Computed values

At the DFT (PBEsol) level, B2 iron rhodium (remark: doubtful) shows a N(E) within ~0.2 eV of EF of 0.935 states/eV per atom.

At the DFT (PBE) level, a (11-20) slab of Ge3Si2C3 [P3m1] (6.6 Å thin film) (remark: doubtful) shows a N(E) within ~0.2 eV of EF of 0.150 states/eV per atom.

At the DFT (PBE) level, Zr [Fm-3m] shows a N(E) within ~0.2 eV of EF of 1.510 states/eV per atom and a mean magnitude of the group velocity on the Fermi surface of 4.802 10⁵ m/s.

According to DFT-LDA, a (001) slab of rock-salt scandium bismuthide (5.9 Å thin film) (remark: doubtful) has a N(E) within ~0.2 eV of EF of 0.238 states/eV per atom.

At the DFT (PBEsol) level, a (100) slab of ZrCuSn2 [P4/nmm] (6.2 Å thin film) shows a N(E) within ~0.2 eV of EF of 0.828 states/eV per atom.

At the DFT-LDA level, a (110) slab of tetragonal tungsten disilicide [I4/mmm] (6.8 Å thin film) shows a N(E) within ~0.2 eV of EF of 0.691 states/eV per atom.

At the r2SCAN+rVV10 level, CoNiAl2 [P21] shows a N(E) within ~0.2 eV of EF of 0.732 states/eV per atom.

At the PBE+D3 level, a (001) slab of MgAg2 (t_film ≈ 10 Å, surface ∥ parent {0001}_hex, Hg replacing the outermost Ag) (remark: doubtful: the cells may differ in a second way, such as a distortion that only some of them made, so their differences needn't come from the stated change) shows a N(E) within ~0.2 eV of EF of 0.344 states/eV per atom.